Simulation summary

[PBEsol] Sc₂Hf₃C₄P (R3m, no. 160): E_f = -0.90 eV/atom
[PET-OMat-S (machine-learned potential)] PtCoNi₆ (R3̄m, no. 166): E_f = 0.07 eV/atom
[SCAN] Y₂ScAsN₄ (Pmm2, no. 25) (remark: doubtful: it includes the strain energy of another functional's geometry): E_f = -1.21 eV/atom
[LDA] HfTiI₈ (P2, no. 3) (remark: doubtful: it includes the strain energy of another functional's geometry): E_f = -1.21 eV/atom
[PBE] NdYV₈B₂ (P6/mmm, no. 191): E_f = 0.04 eV/atom
[r2SCAN+D3(BJ)] InGa3S4 (P3m1): E_f = -0.78 eV/atom
[revTPSS] Ga₂BiSb₃Te₉, two-dimensional structure (remark: doubtful: it includes the strain energy of another functional's geometry): E_f = -0.14 eV/atom
[RPBE] GST124 (GeSb₂Te₄) (I4̄m2, no. 119): E_f = 0.00 eV/atom [lab value: GeSb2Te4 (phase not stated): formation enthalpy = -0.136 eV/atom]
[PBE+U] EuFeC₄ (Pbam, no. 55): E_f = 0.74 eV/atom
[LDA] PdAl2Si2 (P-3m1): E_f = -0.10 eV/atom
[PBEsol] LaYGa₂O₆ (P4/mmm, no. 123): E_f = -2.67 eV/atom
[PBE] Ga₂Al₅P₂As₅ (R3m, no. 160): E_f = -0.48 eV/atom
[MACE-MPA-0+D3(BJ) (machine-learned potential)] YLuAl₂O₆ (P3̄m1, no. 164): E_f = -3.51 eV/atom
[rev-vdW-DF2] ReMo₃S₅Te₃ (P3m1, no. 156): E_f = -0.58 eV/atom
[LDA] Sn2SSe (P4/mmm): E_f = -0.47 eV/atom
[LDA] TiSi₃C₄ (P4̄m2, no. 115) (remark: doubtful: it includes the strain energy of another functional's geometry): E_f = -0.12 eV/atom
[AM05] GePb3 (P-4m2): E_f = 0.30 eV/atom
[PBE] InNa₇O₄ (Cmmm, no. 65): E_f = -1.01 eV/atom
[PBEsol] Sr₂SnTiO₆ (P4/mmm, no. 123) (remark: doubtful: it includes the strain energy of another functional's geometry): E_f = -2.75 eV/atom
[LDA] LiLaSb2O7 (I-4m2): E_f = -2.27 eV/atom
[PBEsol] NaBiTe₂ (I4₁/amd, no. 141): E_f = -0.48 eV/atom
[PBE] Ga₂B₂N₃P (Amm2, no. 38) (remark: doubtful: it includes the strain energy of another functional's geometry): E_f = -0.12 eV/atom
[RPBE] LiBiHfZrO6 (I-4): E_f = -2.45 eV/atom
[PBE] YSc₂N₃ (P3̄m1, no. 164): E_f = -1.81 eV/atom